First-principles data

Calculations on F-43m GaSb containing 5.5×10²⁰ cm⁻³ of C_Sb defects (3.12% of Sb sites) (without spin-orbit coupling, r2SCAN+rVV10 cell size and shape kept as before doping, periodically spaced neutral dopants) with r2SCAN (remark: not checked against measurements) yield a L-valley energy relative to the conduction band minimum in the undoped host of 0.194 eV and a Δ-valley energy at 0.81 Γ–X relative to the CBM (undoped) of 0.557 eV.
With r2SCAN, we obtain for F-43m GaSb containing 5.5×10²⁰ cm⁻³ of Si_Ga defects (3.12% of Ga sites) (without spin-orbit coupling, r2SCAN+rVV10 cell size and shape kept as before doping, periodically spaced neutral dopants) (remark: not checked against measurements) a L-valley energy relative to the conduction band minimum in the undoped host of 0.194 eV, a doping-induced shift of the L valley relative to the conduction band edge of -0.001 eV, a Δ-valley energy at 0.81 Γ–X relative to the CBM (undoped) of 0.557 eV and an energy shift upon doping of the conduction valley at 0.81 of the Γ–X distance, measured from the band edge of 0.017 eV.
Calculations on F-43m GaSb containing 5.5×10²⁰ cm⁻³ of Tl_Ga defects (3.12% of Ga sites) (without spin-orbit coupling, r2SCAN+rVV10 cell size and shape kept as before doping, periodically spaced neutral dopants) with TASK on r2SCAN geometries (remark: not checked against measurements) yield a L-valley energy relative to the conduction band minimum in the undoped host of 0.225 eV, a doping-induced shift of the L valley relative to the conduction band edge of -0.006 eV, a Δ-valley energy at 0.81 Γ–X relative to the CBM (undoped) of 0.684 eV and an energy shift upon doping of the conduction valley at 0.81 of the Γ–X distance, measured from the band edge of -0.006 eV.
Calculations on AlSb (F-43m) with C on 6.25% of the Al sites (1.1×10²¹ cm⁻³) (periodic array of neutral dopants, at the undoped r2SCAN+rVV10 lattice, no spin-orbit coupling) with LAK on r2SCAN geometries (remark: not checked against measurements) yield a L-valley energy relative to the conduction band minimum in the undoped host of 0.216 eV, a conduction band energy at the Γ point with respect to the CBM in the pristine host of 0.705 eV and a Gamma-valley energy shift with respect to the CB edge due to doping of 0.190 eV.
With LAK on r2SCAN geometries, we obtain for F-43m GaP containing 7.7×10²⁰ cm⁻³ of Si_Ga defects (3.12% of Ga sites) (neutral dopants on a regular lattice, r2SCAN cell of the dopant-free crystal, SOC off) (remark: not checked against measurements) a L-valley energy relative to the conduction band minimum in the undoped host of 0.230 eV, a doping-induced shift of the L valley relative to the conduction band edge of 0.040 eV, a conduction band energy at the Γ point with respect to the CBM in the pristine host of 0.665 eV and a Gamma-valley energy shift with respect to the CB edge due to doping of 0.076 eV.